{"formula": "hydroxylated m-ZrO2(-111) with 4.5 bridging OH/nm²", "case": "band of the torsion of OH bonded to Zr (mixed with the bend of OH bonded to Hf and Zr; one mode per cell) at the reacting site after the step O-HfCl3* + H2O → O-HfCl2(OH)* + HCl (earlier: HfCl4 binds at O-H and loses Cl as HCl), cell area 1.3 nm²", "xc": "rev-vdW-DF2", "remark": "not checked against measurements; the product may have lower forms", "IR intensity per cell with the field normal to the surface [km/mol]": 0.9}
{"formula": "(110)-oriented silicon with hydrogen surface termination outside the reaction site", "case": "band of the rock of AsH2 bonded to Ge (mixed with the wag of AsH2 bonded to Ge; one mode per cell) at the reacting site after the step AsH3(g) → AsH2* + H* (at two bonded surface atoms (bare Ge and bare Ge)), cell area 1.3 nm²", "xc": "r2SCAN+rVV10", "remark": "not checked against measurements; the product may have lower forms", "IR intensity per cell with the field normal to the surface [km/mol]": 0.6}
{"formula": "α-cristobalite SiO2(101) with 4.9 single silanols per nm²", "case": "band of the bend of OH bonded to Si (mixed with the Si-O stretch of OH bonded to Si; motion of the slab's own bonds; the lower in wavenumber of 2 such; one mode per cell) at the reacting site before the step In-O-H* + HfCl4 → In-O-HfCl3* + HCl (earlier: InMe3 binds at O-H and loses Me as CH4, then H2O replaces the grafted group's Me with OH, releasing CH4 (twice)), 1.6 nm² cell", "xc": "rev-vdW-DF2", "remark": "not checked against measurements", "IR intensity per cell with the field normal to the surface [km/mol]": 24}
{"formula": "clean Ru(0001)", "case": "band of the antisymmetric deformation of CH3 bonded to Al (2 modes per cell) at the reacting site after the step AlMe2(OiPr) → AlMe(OiPr)* + Me*, cell area 1.0 nm²", "xc": "PBEsol", "remark": "not checked against measurements; the product may have lower forms", "IR intensity per cell with the field normal to the surface [km/mol]": 0.0}
{"formula": "clean Al(111)", "case": "band of the bend of CH bonded to two C and Ru (the 5th highest in wavenumber of 6 such; 2 modes per cell) at the reacting site after the step RuCp2 → Ru(C5H5)* + C5H5*, cell area 1.1 nm²", "xc": "rev-vdW-DF2", "remark": "not checked against measurements; the product may have lower forms", "IR intensity per cell with the field normal to the surface [km/mol]": 0.1}
{"formula": "GaN(10-10), with one NH2 on each top Ga and one H on each top N", "case": "band of the N-H stretch of weakly hydrogen-bonded NH bonded to Ga and Si (one mode per cell) at the reacting site after the step N-H* + SiMe3(NMe2) → N-SiMe3* + HNMe2, 1.0 nm² cell", "xc": "r2SCAN+rVV10", "remark": "not checked against measurements; the product may have lower forms", "IR intensity per cell with the field normal to the surface [km/mol]": 1.2}
{"formula": "clean Co(0001)", "case": "band of the C-C stretch of CH3 bonded to C (mixed with the rock of CH3 bonded to C; skeletal bend at S bonded to C and three Co; one mode per cell) at the reacting site after the step EtSH → SEt* + H* (EtSH dissociates at a bond to H), cell area 0.8 nm²", "xc": "PBEsol", "remark": "not checked against measurements; the product may have lower forms", "IR intensity per cell with the field normal to the surface [km/mol]": 0.5}
{"formula": "clean Ir(111)", "case": "band of the antisymmetric C-H stretch of CH3 bonded to C (2 modes per cell) at the reacting site after the step Ru(EtCp)2 → C14H17Ru* + H* (Ru(EtCp)2 dissociates at a C-H bond of an ethyl's CH3), cell area 1.0 nm²", "xc": "PBEsol", "remark": "not checked against measurements; the product may have lower forms", "IR intensity per cell with the field normal to the surface [km/mol]": 3.8}
{"formula": "saturated AlN(10-10) with one Al–NH2 bond per topmost Al and one N–H bond per topmost N", "case": "band of the symmetric Hf-N stretch of NH2 bonded to Hf (one mode per cell) at the reacting site after the step N-H* + N-Hf(NH2)3* → (N)2Hf(NH2)2* + NH3 (earlier: HfCl4 binds at N-H and loses Cl as HCl, then NH3 replaces the grafted group's Cl with NH2, releasing HCl (three times)), cell area 0.9 nm²", "xc": "PBEsol", "remark": "not checked against measurements; the product may have lower forms; less sure, as it couples to atoms that were held; rough, from few k-points", "sum of the two in-plane components of the infrared intensity per cell [km/mol]": 250}
{"formula": "clean Mo(110)", "case": "band of the rock of CH3 bonded to Al (mixed with the Al-C stretch of CH3 bonded to Al; the higher in wavenumber of 2 such; one mode per cell) at the reacting site after the step AlMe2(OiPr) → AlMe(OiPr)* + Me*, cell area 1.1 nm²", "xc": "PBEsol", "remark": "not checked against measurements; the product may have lower forms", "IR intensity per cell with the field normal to the surface [km/mol]": 23}
{"formula": "a-InGaZnO4 terminated by OH at an areal density of 6.9 nm⁻²", "case": "band of the skeletal bend at C bonded to three C and N (mixed with the rock of CH3 bonded to C; the 2nd highest in wavenumber of 3 such; one mode per cell) at the reacting site before the step O-SiH2(NHtBu)* + H2O → O-SiH2(OH)* + tBuNH2 (earlier: SiH2(NHtBu)2 binds at O-H and loses NHtBu as tBuNH2), cell area 1.2 nm²", "xc": "PBEsol", "remark": "not checked against measurements; one small patch, and a learned potential made the glass; rough, from few k-points", "sum of the two in-plane components of the infrared intensity per cell [km/mol]": 5.8}
{"formula": "(0001)-oriented α-Al2O3 with a bare surface", "case": "band of the antisymmetric N-C stretch of CH3 bonded to N (one mode per cell) at the reacting site after the step SiMe3(NMe2) → SiMe3* + NMe2*, cell area 1.4 nm²", "xc": "r2SCAN+rVV10", "remark": "not checked against measurements; other bonds also changed, which the equation doesn't show; the product may have lower forms", "IR intensity per cell with the field normal to the surface [km/mol]": 0.0}
{"formula": "β-Si3N4(0001) with 6.0 NH2 and 6.0 NH per nm²", "case": "band of the wag of NH2 bonded to Hf (mixed with the torsion of NH2 bonded to Hf; 3 modes per cell) at the reacting site after the step N-HfCl(NH2)2* + NH3 → N-Hf(NH2)3* + HCl (earlier: HfCl4 binds at N-H and loses Cl as HCl, then NH3 replaces the grafted group's Cl with NH2, releasing HCl (twice)), 1.5 nm² cell", "xc": "r2SCAN+rVV10", "remark": "not checked against measurements; the product may have lower forms; less sure, as it couples to atoms that were held", "IR intensity per cell with the field normal to the surface [km/mol]": 25}
{"formula": "Ge(100)-(2×1), with one OH and one H on each dimer, and every OH on the same side of the row", "case": "band of the O-H stretch of OH bonded to Ge (2 modes per cell) at the reacting site before the step O-H* + Hf(NMe2)4 → O-Hf(NMe2)3* + HNMe2, 1.3 nm² cell", "xc": "r2SCAN+rVV10", "remark": "not checked against measurements", "IR intensity per cell with the field normal to the surface [km/mol]": 33}
{"formula": "Si0.5Ge0.5(100), with OH on each dimer's Si and H on its Ge, on alternate sides of the row", "case": "band of the bend of OH bonded to Si (mixed with the Si-O stretch of OH bonded to Si; motion of the slab's own bonds; one mode per cell) at the reacting site before the step O-H* + MoO2Cl2 → O-MoO2Cl* + HCl, cell area 1.2 nm²", "xc": "PBEsol", "remark": "not checked against measurements; one random arrangement of the alloy; rough, from few k-points", "sum of the two in-plane components of the infrared intensity per cell [km/mol]": 110}
{"formula": "clean Rh(111)", "case": "band of the up-and-down vibration of H bonded to three Rh (mixed with the in-plane vibration of H bonded to three Rh; 3 modes per cell) at the reacting site before the step SiH3* → SiH2* + H* (earlier: SiH4 dissociates at its bond to H), cell area 1.0 nm²", "xc": "r2SCAN+rVV10", "remark": "not checked against measurements; two H had left the Si atom beforehand, which the equation doesn't show", "IR intensity per cell with the field normal to the surface [km/mol]": 0.0}